First-principles data

Calculations on Sr$_{2}$SbI (R$\bar{3}$m) with DFT-r2SCAN yield an electron band mass of 0.40 m_0.
With r²SCAN+rVV10, we obtain for As$_{4}$S$_{3}$Te$_{3}$ (Cm) an electron band mass of 0.24 m_0.
With TASK, we obtain for YCuTe$_{2}$ (P$\bar{3}$m1) an electron band mass of 0.44 m_0.
Calculations on wurtzite cadmium selenide (P6$_{3}$mc) ([0001], [11$\bar{2}$0] shear strain component = +4.5%) with DFT-PBEsol yield an electron band mass of 0.05 m_0. Measurements on unstrained CdSe (P63mc) find an electron mass of 0.13 m_e (at Γ).
Calculations on K$_{2}$SI$_{3}$Br$_{3}$ (Fmm2) with rMS-RPBEl yield an electron band mass of 0.32 m_0.
Calculations on BAl$_{3}$P$_{3}$As (P3m1) with PBEsol+D3 yield an electron band mass of 0.21 m_0.
Calculations on Ca$_{8}$Sn$_{3}$GeP$_{8}$ (P1) with DFT-r2SCAN yield an electron band mass of 0.71 m_0.
With SOGGA, we obtain for CdBH$_{5}$ (C2/c) (biaxially strained by -1% in the (001) plane) an electron band mass of 0.57 m_0.
With GLLB-SC, we obtain for BiInNa2I6 (R3) an electron band mass of 0.88 m_0.
With DFT-r2SCAN, we obtain for BePb$_{4}$SSe$_{4}$ (I4/m) an electron band mass of 0.23 m_0.
With BEEF-vdW, we obtain for carbon diselenide (Pbcn) (remark: doubtful) an electron band mass of 1.68 m_0.
With LAK, we obtain for N (Immm) (at 1.5 GPa) an electron band mass of 1.76 m_0.
Calculations on Cs$_{2}$GeCl$_{2}$At$_{2}$ (I4/mmm) with DFT-PBEsol yield an electron band mass of 0.26 m_0.
Calculations on ruthenium tetroxide (C2/c) with r²SCAN+rVV10 yield an electron band mass of 2.35 m_0.
Calculations on Ga$_{7}$P$_{4}$As$_{3}$ (R3m) with DFT-PBEsol yield an electron band mass of 0.17 m_0.
With DFT-r2SCAN, we obtain for RbCuCaS$_{2}$ (Cmme) (remark: doubtful) an electron band mass of 0.85 m_0.